Simulation summary

| crystal | case | method | remark | result |
|---|---|---|---|---|
| the gas-phase ligand exchange HfH3I + AlH3 → HfH4 + AlH2I | - | ωB97M-V//ωB97X-D3(BJ) | not checked against measurements | ΔrH(298 K) 49.9 kJ/mol; Gibbs free energy change for the reaction at 100 °C and 1 bar 50.5 kJ/mol; Gibbs free energy change for the reaction at 200 °C and 1 bar 50.7 kJ/mol; Gibbs free energy change for the reaction at 300 °C and 1 bar 50.9 kJ/mol; Gibbs free energy change for the reaction at 400 °C and 1 bar 51.0 kJ/mol |
| pristine monoclinic ZrO₂(1̄11) | recoil ejection of O from the surface, kick 25° from the outward normal at a random open azimuth to the O atom, which has 2 O-Zr bonds to the surface and is outermost, 1.33 nm² cell at 0 K | r2SCAN | - | average O-Zr bond length to the surface before the kick 1.98 Å; Bader effective charge of the struck oxygen atom before momentum transfer -1.20 e; mean Bader charge ⟨q_Zr⟩ of its bonding partners before the recoil 2.62 e |